Computed values

Compound & Space group & Case & Method & Remark & Result \\
\hline
planar-constrained hexagonal h-Al0.75Sc0.25N with 8.33% of the cations replaced by In & - & fully relaxed, single Al32Sc12In4N48 SQS & r²SCAN & not checked against measurements & energy relative to the wurtzite phase 159.1 meV per formula unit \\
CaF2 & Fm-3m & O on F's site, in its lowest form at each charge & DD-r²SCAN & a doubtful state; not checked against measurements & transition level above valence band (+1/0) 3.92 eV; pressure coefficient of the transition level's height above the valence band (+1/0) -28 meV/GPa; pressure coefficient of the transition level's depth below the conduction band (+1/0) 99 meV/GPa \\
OH/NH-covered β-Si3N4(0001), with 6.0 OH nm⁻² and 6.0 NH nm⁻² & - & bis(acetylacetonato)dicarbonylruthenium adsorbed, lateral cell area: 1.50 nm² & transition-state theory on ωB97M-V//r²SCAN+rVV10 & not checked against measurements; the slab has a lower form & Arrhenius activation energy of molecular desorption (250 °C) 0.87 eV; log10 of the rate constant of molecular desorption in s⁻¹ (150 °C) 9.2; log10 of the rate constant of molecular desorption in s⁻¹ (250 °C) 11.2; log10 of the rate constant of molecular desorption in s⁻¹ (350 °C) 12.6 \\
gaseous ZnMe2(OMe2)⁺ & - & doublet, cation of: (dimethyl ether)dimethylzinc & ωB97X-D3(BJ) & - & Hirshfeld charge on the Zn atom 0.57 e; least positive Hirshfeld charge on one methyl ligand -0.03 e; most positive Hirshfeld charge on one methyl ligand 0.13 e; Hirshfeld charge on the dimethyl ether ligand 0.33 e; Hirshfeld spin population on the Zn atom 0.13; lowest Hirshfeld spin population on one methyl ligand 0.25 \\